{"compound": "a free-standing (001) film of 6 cation layers cut from polar orthorhombic (Pca21) HfO2", "system": "polar axis c, with 2 × (O added as a peroxide) on each face per 26 Å² cell, faces named by its polarization as cut", "method": "one-shot HSE06 on r2SCAN+rVV10 orbitals and geometries", "remark": "not checked against measurements", "polymorph energy of the bulk from which the slab was cut, measured from the monoclinic (P21/c) bulk [meV per cation]": 71.9}
{"compound": "vacuum-separated Hf₀.₅Zr₀.₅O₂ (110) slab containing 6 cation planes and constructed from the tetragonal structure (space group P42/nmc)", "system": "indexed on a 3.6 × 3.6 × 5.2 Å cell, Hf and Zr in alternate planes, with 1 NH3 taken up on each face per 26 Å² cell", "method": "r2SCAN+rVV10", "remark": "not checked against measurements", "polymorph energy of the bulk from which the slab was cut, measured from the monoclinic (P21/c) bulk [meV per cation]": 94.9}
{"compound": "vacuum-separated ZrO₂ (001) slab containing 2 cation planes and constructed from the tetragonal structure (space group P42/nmc)", "system": "indexed on a 3.6 × 3.6 × 5.2 Å cell, with 2 H2O taken up on each face per 26 Å² cell", "method": "r2SCAN on r2SCAN+rVV10 geometries", "remark": "not checked against measurements", "polymorph energy of the bulk from which the slab was cut, measured from the monoclinic (P21/c) bulk [meV per cation]": 79.8}